Formula	Space group	Case	Theory	Remark	Result
argutite (GeO2)	-	Si–H defect pair (Si_Ge–H_i), charge +1, atom: Ge with 6 O at 1.83 to 2.02 Å, 2.4 Å from the defect	HSE06 ΔSCF on r²SCAN geometries	such values missed their lab check	ΔBE(Ge 2p) vs. defect-free bulk 0.56 eV
reaction RuO(dmpd)* → RuO* + dmpd* on Ru(10-15)	-	dmpd: 2,4-dimethylpentadienyl	RPBE//rev-vdW-DF2	-	activation energy from the adsorbed reactant 0.28 eV
6-cation-layer brookite TiO2(001) slab in vacuum	-	reference cell for hkl: 9.2 × 5.4 × 5.1 Å, adsorbate loading per face: 3 H2O per 50 Å²	r²SCAN+rVV10	not checked against measurements; sensitive to the arrangement of H; the k-mesh can miss a band edge	ionisation energy I (mean of top and bottom faces) 6.97 eV; electron affinity averaged over both surfaces 4.18 eV; computed bandgap (counting any surface states) 2.8 eV
monoclinic HfO2	P21/c	Al on Hf's site, charge +1	HSE06	-	7th shortest Al–O interatomic distance 2.73 Å
MeNH2 adsorbed on amorphous Al2O3 with 7.2 OH per nm²	-	adsorbed without dissociation, 0.90/nm²	r²SCAN+rVV10	not checked against measurements; one small patch, and a learned potential made the glass; the surface is metastable, as it has a lower form	adsorption energy (negative if bound) -1.44 eV
amorphous oxide with a metal composition of In:Ga:Zn = 2:1:3	-	In atom (neighbours O at 2.10, 2.11, 2.12, 2.16 and 2.22 Å; nearest metal Ga at 3.08 Å; 2.45 Å from the defect) at an O vacancy (charge +1; the missing O was bonded to 2 In, 1 Ga and 1 Zn; nearest metals Ga at 1.8 Å, In at 2.3 Å, In at 2.4 Å, Zn at 2.5 Å and Ga at 3.2 Å)	r²SCAN	a learned potential made the glass; it may ionize in a larger cell; this form is never the stable one in HSE06	spin-up minus spin-down s-electron count in the atomic PAW sphere 0.009 electrons; p-electron spin moment of the atom within its PAW sphere 0.006 electrons; d contribution to the atomic spin moment inside the PAW sphere 0.003 electrons
single Ni-for-Co substitution in the surface plane of CoSi2(110) with mixed Co/Si termination	-	-	rev-vdW-DF2	this method missed its lab check on pure metals	substitution energy (Ni taken from ferromagnetic solid Ni, Co returned to ferromagnetic solid Co) -0.19 eV; energy of segregation from the corresponding site 3.8 Å deep to this site (negative if favorable) -0.23 eV
dissociation of adsorbed BCl2 into adsorbed BCl and Cl on Mo(111)	-	-	rev-vdW-DF2	-	length of the breaking Cl-B bond in the transition state 2.21 Å; modulus of the imaginary harmonic frequency of the transition structure on a rigid slab 221 cm⁻¹; net QTAIM charge on the adsorbate in the transition state -0.99 e; change in forward activation energy on including zero-point energy -0.02 eV
glassy SiO2 of low density	-	one He atom, bottleneck of one cell, ring = 9 Si + 9 O, d(bottleneck center–nearest atom) = 2.69 Å in the unperturbed host, guest–host d_min = 2.71 Å for He···O	rev-vdW-DF2 on r²SCAN+rVV10 geometries	not checked against measurements; the glass is a bond-switching model	bottleneck energy of the easiest permeation path through the glass, relative to the permeant in vacuum 0.00 eV; overall diffusion barrier along the optimal minimum-energy path (MEP) through the glass, referenced to the lowest-energy site 0.05 eV
TiCl4 adsorbed on hydroxylated hexagonal La2O3(0001), with 10.0 OH per nm²	-	coverage 0.83 per nm², intact	r²SCAN+rVV10	one of several forms of this termination; the surface is metastable, as it has a lower form; a bond of the surface opens	substrate deformation energy E_def,sub 2.75 eV; deformation energy of the adsorbate 2.86 eV; interaction energy between the distorted adsorbate and distorted surface -9.18 eV; dispersion component of the adsorption energy from the nonlocal correlation functional -0.50 eV; change in zero-point vibrational energy on adsorption 0.03 eV; highest harmonic vibrational frequency of the adsorbate 880 cm⁻¹
Rh_Ir substitutional defect in amorphous Ir45Ta55	-	site average	PBEsol on r²SCAN geometries	the same calculation in r2SCAN missed its lab check; a learned potential made the glass; only 2 sites gave a value; sites were chosen for an easy hop of the host's atom	activation energy of the vacancy hop relative to that of Ir itself (difference in barriers minus vacancy binding) -0.10 eV
the reaction CH2NC* → CH2* + CN* on Ru/Si-terminated CsCl-type RuSi(110)	-	-	optB88-vdW//rev-vdW-DF2	the same calculation in rev-vdW-DF2 missed its lab check	activation energy from the adsorbed reactant 0.86 eV